DFT results

NiAsO2 (R-3m) was studied in r2SCAN+U, where its volume scaling exponent of the magnetic moment equals 0.17 and its bulk modulus equals 134 GPa.
Y12Co6Ga (Im-3) was studied in r2SCAN, where its volume scaling exponent of the magnetic moment equals 2.95 and its bulk modulus equals 52.0 GPa.
Within r2SCAN, Sc4MnPt5 (P4/mmm) is found to have a volume scaling exponent of the magnetic moment of 0.16 and a bulk modulus of 154 GPa.
Ti2InSb3 (P-4m2) was studied in r2SCAN, where its volume scaling exponent of the magnetic moment equals 4.51 and its bulk modulus equals 86.5 GPa.
LaVOTe2 (C2/m) was studied in r2SCAN, where its volume scaling exponent of the magnetic moment equals 0.59 and its bulk modulus equals 62.6 GPa.
Ca5Ga2Ge (I4/mcm) was studied in r2SCAN, where its volume scaling exponent of the magnetic moment equals -1.58 and its bulk modulus equals 35.2 GPa.
Within r2SCAN, TaVSi (P-62m) is found to have a volume scaling exponent of the magnetic moment of 1.53 and a bulk modulus of 206 GPa.
Within r2SCAN, Ti3CoIr2GaAl2 (Amm2) is found to have a volume scaling exponent of the magnetic moment of 3.18 and a bulk modulus of 184 GPa.